Computed values

Ti<sub>2</sub>TaNbO<sub>8</sub> (titanium tantalum niobium oxide) (space group C222) was studied in DFT (PBEsol), where its calculated energy band gap equals 0.00 eV. A thin film exposing the (001) face of lead telluride (about 10 Å thick, with cadmium in place of the outermost lead) was studied in HSE06 hybrid DFT, where its calculated energy band gap equals 0.00 eV. In the lab, bulk C (phase not stated) shows a band gap of 5.4 eV. The (10-10) surface plane of lonsdaleite (carbon) (slab thickness 17.4 Å, H-passivated) was studied in non-SCC DFTB+LJ (tight binding), where its calculated energy band gap equals 7.58 eV. Within GW (G0W0@PBE), InBN<sub>2</sub> (space group P3m1) is found to have a calculated energy band gap of 1.34 eV. Al2Ga2PAs2Sb (space group P2) was studied in HSE06+D3(BJ)-ATM, where its calculated energy band gap equals 1.08 eV. ZnSiO3 (space group Ibam) was studied in DFT-LDA, where its calculated energy band gap equals 3.36 eV. half-Heusler titanium cobalt antimonide was studied in mBJ, where its calculated energy band gap equals 1.03 eV. In the lab, bulk VB (Cmcm) shows a band gap of 0 eV (metallic, no gap). The (0 0 1) surface plane of CrB-type vanadium monoboride (space group Cmcm) (d<sub>slab</sub> = 7.4 Å) was studied in DFT (PBEsol), where its calculated energy band gap equals 0.00 eV. The (0 1 0) surface plane of Pb<sub>2</sub>Si (lead silicide) (space group Imm2) (d<sub>slab</sub> = 13.9 Å) was studied in MS2, where its calculated energy band gap equals 0.00 eV. Experimentally, HfTiO4 (orthorhombic, Pbcn) has an optical gap of 3.42 eV (film, annealed, indirect allowed transition, XPS Hf:Ti 0.38:0.62, optical absorption). The (001) surface of HfTiO4 (space group P21) (15.1 Å film) was studied in MS2, where its calculated energy band gap equals 2.88 eV. Within r2SCAN meta-GGA, the (0 0 1) surface plane of intermetallic MoRuNi (space group C2/m) (d<sub>slab</sub> = 12.0 Å) is found to have a calculated energy band gap of 0.00 eV. KPd<sub>2</sub>O<sub>3</sub> (potassium palladium oxide) (space group R-3m) was studied in SCAN, where its calculated energy band gap equals 0.54 eV.